a free-standing (101) film of 5 cation layers cut from non-polar orthorhombic (Pbcn) Hf0.5Zr0.5O2, indexed on a 4.9 × 5.7 × 5.2 Å cell, Hf and Zr in alternate planes, bare
functional: r2SCAN+rVV10
remark: the same calculation in HSE06 missed its lab check; it may have no barrier to the lower form; only metastable; the k-mesh can miss a band edge
ionization energy from the bulk VBM at the surface with the higher vacuum level: 6.91 eV
IP (bulk VBM, lower-vacuum-level side): 6.54 eV

substrate-free HfO2 film 5 cation layers thick, cut parallel to the (111) plane of the cubic Fm-3m crystal, each surface carrying 2 added H2O per 44 Å²
functional: one-shot HSE06 on r2SCAN+rVV10 orbitals and geometries
remark: not checked against measurements; the film left that phase as it relaxed, and what it became depends on the search; sensitive to the arrangement of H; the k-mesh can miss a band edge
ionization energy averaged over both surfaces: 7.68 eV
χ (mean of both faces): 1.00 eV
calculated bandgap (counting any surface states): 6.67 eV

unsupported 8-cation-layer ZrO2 (112) slab cleaved from the tetragonal P42/nmc phase, indexed in a 3.6 × 3.6 × 5.2 Å basis, double-sided HF adsorption, 1 per side per 37 Å² cell
functional: r2SCAN+rVV10
remark: not checked against measurements; it may have no barrier to the lower form; sensitive to the arrangement of H; only metastable; the k-mesh can miss a band edge
ionization energy averaged over both surfaces: 8.30 eV
χ (mean of both faces): 3.82 eV
calculated bandgap (counting any surface states): 4.48 eV